DFT results

With HSE06, we obtain for substitutional W on the Hf site paired with an O monovacancy (W(Hf)–V(O)) in m-hafnium oxide (charge -2, spin 1, on the O site with 3 Hf at a mean 2.08 Å, about C1 symmetry, nucleus: W with 4 O at 2.06 to 2.18 Å and 2 Hf at 2.75 to 2.77 Å, part of the defect and with the most spin) (remark: transition-metal guests' couplings missed their lab check; the ground state is unsure; much of the isotropic part may be the PAW potential's error; the PAW potential made test molecules' isotropic parts too large; the orbital term is left out, and may be large; the isotropic part lacks core polarization; in a test radical the isotropic part was over 25% off the all-electron value) a smallest-magnitude principal value of A(¹⁸³W) of -52.4 MHz, a principal ¹⁸³W hyperfine coupling constant (second largest in magnitude) of -86.3 MHz and an A(¹⁸³W) principal value (largest in magnitude) of -96.9 MHz.